compound & space group & system & theory & result \\
\hline
NbRu$_{3}$O$_{8}$ & C2/m & at 10 GPa & r²SCAN & longest Nb–neighbour distance in the first coordination sphere 1.980 Å; volumetric strain -3.414 % \\
Ta$_{2}$Nb$_{4}$As$_{3}$Bi$_{3}$ & Cm & -1.5% biaxial strain in the (100) plane & r²SCAN & longest Nb–neighbour distance in the first coordination sphere 2.876 Å; strain perpendicular to the (100) plane 1.664 % \\
NbPd$_{2}$ & Immm & at 3 GPa & r²SCAN & longest Nb–neighbour distance in the first coordination sphere 2.815 Å; volumetric strain -1.374 % \\
Ga$_{4}$TaNb$_{3}$O$_{16}$ & C2 & -1.2% uniaxial strain along [001] & HSE06 & longest Nb–neighbour distance in the first coordination sphere 2.147 Å; average transverse strain 0.291 % \\
Nb$_{3}$Ru & Cmcm & - & r²SCAN & longest Nb–neighbour distance in the first coordination sphere 2.800 Å \\
Nb2TiN3 & Immm & +3% biaxial strain in the (100) plane & r²SCAN & longest Nb–neighbour distance in the first coordination sphere 2.248 Å; strain perpendicular to the (100) plane -2.224 % \\
NbRh$_{5}$ & Cmmm & -0.8% biaxial strain in the (010) plane & r²SCAN & longest Nb–neighbour distance in the first coordination sphere 2.738 Å; strain perpendicular to the (010) plane 0.767 % \\
R-Nb$_{2}$O$_{5}$ & - & -1.2% uniaxial strain along [001] & HSE06 & longest Nb–neighbour distance in the first coordination sphere 2.191 Å; average transverse strain 0.180 % \\
BaSrNb$_{4}$O$_{12}$ & P2/m & +2.4% biaxial strain in the (100) plane & r²SCAN & longest Nb–neighbour distance in the first coordination sphere 2.216 Å; strain perpendicular to the (100) plane -2.615 % \\
NbNiGe & Pnma & - & r²SCAN & longest Nb–neighbour distance in the first coordination sphere 3.471 Å \\
GaNbO4 & C2/m & +3% biaxial strain in the (001) plane & r²SCAN & longest Nb–neighbour distance in the first coordination sphere 2.266 Å; strain perpendicular to the (001) plane -1.929 % \\
Ti$_{3}$Ta$_{2}$NbGe$_{4}$ & Amm2 & - & r²SCAN & longest Nb–neighbour distance in the first coordination sphere 2.739 Å \\
Nb2MoTe6 & C2/m & -0.5% biaxial strain in the (100) plane & r²SCAN+D3(BJ) & longest Nb–neighbour distance in the first coordination sphere 3.229 Å; strain perpendicular to the (100) plane 0.342 % \\
CrB-type NbB & - & +1% uniaxial strain along [100] & r²SCAN & longest Nb–neighbour distance in the first coordination sphere 2.588 Å; average transverse strain -0.227 % \\
InNbO4 & P2/c & +0.5% uniaxial strain along [010] & r²SCAN & longest Nb–neighbour distance in the first coordination sphere 2.158 Å; average transverse strain -0.154 % \\
InNbS$_{3}$ & P2$_{1}$/m & +0.5% biaxial strain in the (100) plane & r²SCAN+D3(BJ) & longest Nb–neighbour distance in the first coordination sphere 2.625 Å; strain perpendicular to the (100) plane -0.274 % \\